DFT results

Cu4RhNb (F-43m)
functional: SevenNet-l3i5 (machine-learned potential)
volume: 13 Å³ per atom